When Ta6MoW4Fe [Imm2, #44] is calculated with HSE, the calculated bandgap energy is 0.00 eV.

We ran GGA-PBEsol on MnRu4CuGa2 [P4/mmm, #123] and found that its ΔH_f is -0.08 eV/atom.

We ran GGA-PBEsol on Co2AlSi [Fm-3m, #225] (magnetic moments reversed on every other (110) plane) and found that its mean atomic volume is 10.7 A^3/atom.

When SbAs5S3Se6 [Cm, #8] (uniaxial strain ∥ [100]: +1.5%) is calculated with HSEsol, the calculated smallest direct gap is 0.964 eV.

When MnAg4Sn [R3m, #160] is calculated with PET-OMat-S (machine-learned potential), the highest Gamma-point phonon wavenumber of the calculated cell is 247.1 cm-1.

When Sn2Ge [Fm-3m] is calculated with vdW-DF-cx, the DOS within ~0.2 eV of E_F is 0.394 states/eV per atom, the average Fermi velocity is 9.054 10⁵ m/s, the elastic stiffness c11 is 47.83 GPa, the elastic stiffness c12 is 43.74 GPa and the elastic stiffness c44 is -5.03 GPa.

We ran r²SCAN on NbPt5Zn2 [I4/mmm, #139] (-2% biaxial strain parallel to (001)) and found that its mean atomic volume is 14.8 A^3/atom.

When Al2Si2TeSe [P2/m, #10] is calculated with r²SCAN, the calculated smallest direct gap is 1.504 eV.